Simulation summary

Y₃Pt₂Zn₉ [C2/m, monoclinic], neutral Y monovacancy (next to 2 Pt and 14 Zn), supercell of 28 atoms
functional: SOGGA11
average DOS within approximately ±0.4 eV of the Fermi level: 0.464 states/eV per atom

HfNb₂P(010) surface [Cmcm, orthorhombic], 14.7 Å thin film
functional: r²SCAN+SOC
WF: 3.77 eV

TaAlN₂(112̄0) surface [P3m1, trigonal], 6.2 Å thin film
functional: TASK
valence band maximum below the vacuum level: 3.25 eV

ordered Mg₀.₂Hg₀.₈S₀.₂Te₀.₂Se₀.₆ [Pm, monoclinic]
functional: DFT (r2SCAN)
average distance from Se to its 4 nearest neighbors: 2.662 Å
average distance from Te to its 4 nearest neighbors: 2.792 Å

Nb3Te4 [P63/m], Sn substituting for Nb, 1 in 12
functional: r²SCAN+SOC
remark: doubtful: it includes the strain energy of another functional's geometry
substitution energy E_sub: 2.28 eV

Fe₃Al₂Ge(101̄0) surface [P6₃/mmc, hexagonal], 4.2 Å thin film
functional: HSEsol
remark: doubtful: it includes the strain energy of another functional's geometry
surface energy per unit area: 1.69 J/m2

CaLa₃Ti₄O₁₂ [Pm, monoclinic], neutral O monovacancy (site 6 of 8), supercell of 40 atoms
functional: DFT (PBEsol)
average DOS within approximately ±0.4 eV of the Fermi level: 0.397 states/eV per atom

Ba₂Zn₄In₃Sn [C222, orthorhombic], Ga incorporated on the Zn sublattice (site 2 of 3), 1/12 substitution
functional: DFT (r2SCAN)
lattice parameter a: 6.645 Å
length of lattice vector b: 6.656 Å
lattice constant c: 11.55 Å
avg. dopant–NN distance (4 neighbors): 2.785 Å
relative change in volume per atom: 0.078 %

LaAu₂ZnAl₂ [C2/m, monoclinic], Ni incorporated on the Au sublattice, 1/8 substitution
functional: hybrid DFT (HSE06)
average DOS within approximately ±0.4 eV of the Fermi level: 0.425 states/eV per atom

ScZr2Zn5 [I4/mmm], (100) surface, 8.9 Å film
functional: DFT (PBEsol)
WF: 4.01 eV

ZrHf₂Se₅S [Cm, monoclinic]
functional: DFT-LDA
remark: doubtful
effective mass of electrons: 0.46 mₑ

Sr₂Ga₂Ge [C2/m, monoclinic], neutral interstitial Kr, pure-element reservoirs, 30-atom supercell
functional: DFT (PBEsol)
E_f: 3.08 eV

Al₃PAs₂ [Pm, monoclinic], C incorporated on the P sublattice (site 1 of 2), 1/8 substitution
functional: hybrid DFT (HSE06)
remark: doubtful: it includes the strain energy of another functional's geometry
substitution energy E_sub: 3.08 eV

ZrTiTe₃ [P2₁/m, monoclinic]
functional: PET-MAD-S 1.6 (machine-learned potential)
compression modulus: 41 GPa

Ti₂PdIn [P4/mmm, tetragonal], neutral Pd monovacancy, pure-element reservoirs, 32-atom supercell
functional: hybrid DFT (HSE06)
remark: doubtful: it includes the strain energy of another functional's geometry
E_f: 2.89 eV

K₂TlFeO₄ [I4̄, tetragonal], Pb incorporated on the Fe sublattice, 1/4 substitution
functional: DFT (r2SCAN)
remark: not the ground state
computed energy separation between the highest filled and lowest empty states: 0.000 eV

Mg2CuNiGe2, (010) film, about 12 Å thick ({001} on the underlying tetragonal axes), with Cd for the outermost Mg
functional: DFT (PBEsol)
mean NN distance: 2.539 Å
z_max − z_min of the atomic positions: 10.08 Å
shortest interatomic distance between a substituted site and the remainder of the film: 2.782 Å

Sb₃AsN₄O₄ [P1, triclinic]
functional: DFT (r2SCAN)
volume: 18.7 Å³/atom

HfTa₂Te₆ [C2/m, monoclinic]
functional: r²SCAN+D3(BJ)
average DOS within approximately ±0.2 eV of the Fermi level: 0.534 states/eV per atom

Cu4ZnAl [C2/m], (010) surface, 7.0 Å film
functional: DFT-LDA
remark: doubtful
average DOS within approximately ±0.2 eV of the Fermi level: 0.355 states/eV per atom

NbO₂I [Pnma, orthorhombic]
functional: r²SCAN+rVV10
volume: 19.3 Å³/atom

ordered Sr₀.₅Ca₀.₅O(110) surface [P4/mmm, tetragonal], 12.4 Å thin film
functional: r²SCAN+D3(BJ)-ATM
electron affinity χ: 0.76 eV

Fe₂Pd₂Ni₃Pt₃ [P1, triclinic]
functional: r²SCAN-L
computed energy band gap: 0.00 eV

SrHgO₂, slab cut parallel to the (112̄0) plane, ≈12-Å-thick layer
functional: PBEsol+D3(BJ)
valence band maximum below the vacuum level: 4.46 eV

Ga4AlP3As2 [Cm], neutral Al-on-As antisite (next to 2 Al and 2 Ga), 30-atom cell
functional: TASK
remark: doubtful: the moment doesn't fit the electron count, so bands are partly filled on this k-mesh
M_tot per cell: 0.593 Bohr magnetons
largest on-site spin moment: 0.065 Bohr magnetons

ordered HgS₀.₅Se₀.₅(110) surface [I4̄2d, tetragonal], 6.4 Å thin film
functional: DFT-LDA
electron affinity χ: 4.77 eV

Mg₃NbCo₈ [P3m1, trigonal], Cd incorporated on the Mg sublattice (next to 12 Co, 3 Mg and 1 Nb), 1/9 substitution
functional: DFT (PBEsol)
average DOS within approximately ±0.4 eV of the Fermi level: 1.170 states/eV per atom
spin polarisation in the vicinity of the Fermi level: -39.87 %
M_tot per cell: 24.3 Bohr magnetons
largest on-site spin moment: 1.313 Bohr magnetons

NaPdTl₂F₆ [I4/mmm, tetragonal], neutral Pd self-interstitial, supercell of 30 atoms
functional: PBEsol+DMFT
largest screened d-shell local moment in the paramagnetic phase: 1.766 Bohr magnetons
instantaneous d-shell moment (maximum over sites): 1.823 Bohr magnetons

Co₂PtNi₃(0001) surface [R3̄m, rhombohedral], 18.5 Å thin film
functional: DFT (PBEsol)
computed energy band gap: 0.00 eV

Ag₃Cu₂Al₃(112̄0) surface [P3m1, trigonal], 5.7 Å thin film
functional: hybrid DFT (HSE06)
remark: doubtful: it includes the strain energy of another functional's geometry
surface energy per unit area: 0.93 J/m2

Sc₂In₃GaN₆ [C2/m, monoclinic]
functional: PET-OMAD-S (machine-learned potential)
compression modulus: 180 GPa

Ti₂NbAl₉ [I4/mmm, tetragonal], vanadium incorporated on the Ti sublattice, 1/8 substitution
functional: TM
average DOS within approximately ±0.4 eV of the Fermi level: 0.347 states/eV per atom